crystal  space group  theory  result
K₂Li₄SbP  Pmm2, no. 25  r2SCAN  me* (DOS) 0.33 m_0; CB effective density of states at 300 K 4.8e+18 cm⁻³; CB1–CB2 separation 0.52 eV; valence-band hole effective mass 0.50 m_0; hole density-of-states effective mass 1.2 m_0; VB effective density of states at 300 K 3.1e+19 cm⁻³
SrAg₂SiF₈  P2/m, no. 10  r2SCAN  me* (DOS) 0.61 m_0; CB effective density of states at 300 K 1.2e+19 cm⁻³; CB1–CB2 separation 2.76 eV; valence-band hole effective mass 16 m_0; hole density-of-states effective mass 14 m_0; VB effective density of states at 300 K 1.4e+21 cm⁻³
clinopyroxene CaCoSi₂O₆  -  r2SCAN+U  me* (DOS) 37 m_0; CB effective density of states at 300 K 5.6e+21 cm⁻³; splitting between the lowest CB and the next like-spin CB 0.00 eV; valence-band hole effective mass 14 m_0; hole density-of-states effective mass 9.7 m_0; VB effective density of states at 300 K 7.6e+20 cm⁻³
Ni(UO₂)₂(AsO₄)₂·12H₂O  P-1, no. 2  r2SCAN+U+rVV10  me* (DOS) 34 m_0; CB effective density of states at 300 K 4.9e+21 cm⁻³; splitting between the lowest CB and the next like-spin CB 0.00 eV; energy separation to the opposite-spin conduction band minimum 0.00 eV; hole density-of-states effective mass 14 m_0; VB effective density of states at 300 K 1.3e+21 cm⁻³
Ca2CoO4  P21/c  r2SCAN+U  me* (DOS) 19 m_0; CB effective density of states at 300 K 2.1e+21 cm⁻³; splitting between the lowest CB and the next like-spin CB 0.00 eV; valence-band hole effective mass 10 m_0; hole density-of-states effective mass 8.5 m_0; VB effective density of states at 300 K 6.2e+20 cm⁻³
Sr₂AlUS₆  P2₁/c, no. 14  r2SCAN  me* (DOS) 3.0 m_0; CB effective density of states at 300 K 1.3e+20 cm⁻³; splitting between the lowest CB and the next like-spin CB 0.08 eV; hole density-of-states effective mass 23 m_0; VB effective density of states at 300 K 2.8e+21 cm⁻³; ΔE to next VB (same spin) 0.34 eV
Rb₄OsO₄  C2/m, no. 12  r2SCAN  me* (DOS) 9.1 m_0; CB effective density of states at 300 K 6.9e+20 cm⁻³; splitting between the lowest CB and the next like-spin CB 0.56 eV; valence-band hole effective mass 33 m_0; hole density-of-states effective mass 14 m_0; VB effective density of states at 300 K 1.4e+21 cm⁻³
Lu2ZnO4  Fd-3m  r2SCAN  me* (DOS) 0.33 m_0; CB effective density of states at 300 K 4.8e+18 cm⁻³; CB1–CB2 separation 1.76 eV; valence-band hole effective mass 2.0 m_0; hole density-of-states effective mass 4.4 m_0; VB effective density of states at 300 K 2.3e+20 cm⁻³
CsICl3  I4/mmm  r2SCAN+rVV10  me* (DOS) 11 m_0; CB effective density of states at 300 K 8.7e+20 cm⁻³; CB1–CB2 separation 0.00 eV; valence-band hole effective mass 0.47 m_0; hole density-of-states effective mass 2.6 m_0; VB effective density of states at 300 K 1e+20 cm⁻³
Sr₃HfV₂O₉  C2, no. 5  r2SCAN+U  me* (DOS) 3.0 m_0; CB effective density of states at 300 K 1.3e+20 cm⁻³; splitting between the lowest CB and the next like-spin CB 0.52 eV; valence-band hole effective mass 3.8 m_0; hole density-of-states effective mass 4.1 m_0; VB effective density of states at 300 K 2.1e+20 cm⁻³
BaGeS₃  C2/m, no. 12  r2SCAN+rVV10  me* (DOS) 1.2 m_0; CB effective density of states at 300 K 3.1e+19 cm⁻³; CB1–CB2 separation 0.34 eV; valence-band hole effective mass 1.4 m_0; hole density-of-states effective mass 6.6 m_0; VB effective density of states at 300 K 4.2e+20 cm⁻³
KSrScBr6  P-31c  r2SCAN+rVV10  me* (DOS) 25 m_0; CB effective density of states at 300 K 3.2e+21 cm⁻³; CB1–CB2 separation 0.00 eV; valence-band hole effective mass 3.6 m_0; hole density-of-states effective mass 7.1 m_0; VB effective density of states at 300 K 4.7e+20 cm⁻³
Ba6PtS5  C2/m  r2SCAN+rVV10  me* (DOS) 3.2 m_0; CB effective density of states at 300 K 1.5e+20 cm⁻³; CB1–CB2 separation 0.16 eV; valence-band hole effective mass 2.0 m_0; hole density-of-states effective mass 9.8 m_0; VB effective density of states at 300 K 7.7e+20 cm⁻³
CaAtF  P4/nmm, no. 129  r2SCAN+rVV10  me* (DOS) 0.26 m_0; CB effective density of states at 300 K 3.4e+18 cm⁻³; CB1–CB2 separation 0.11 eV; valence-band hole effective mass 0.68 m_0; hole density-of-states effective mass 6.1 m_0; VB effective density of states at 300 K 3.8e+20 cm⁻³
NaLiCuBr₃  P2₁/m, no. 11  r2SCAN  me* (DOS) 0.42 m_0; CB effective density of states at 300 K 6.9e+18 cm⁻³; CB1–CB2 separation 1.90 eV; valence-band hole effective mass 3.6 m_0; hole density-of-states effective mass 7.2 m_0; VB effective density of states at 300 K 4.8e+20 cm⁻³
La₃Gd₅O₁₂  I2₁2₁2₁, no. 24  r2SCAN  me* (DOS) 0.49 m_0; CB effective density of states at 300 K 8.5e+18 cm⁻³; splitting between the lowest CB and the next like-spin CB 0.19 eV; energy separation to the opposite-spin conduction band minimum 0.04 eV; valence-band hole effective mass 5.0 m_0; hole density-of-states effective mass 5.1 m_0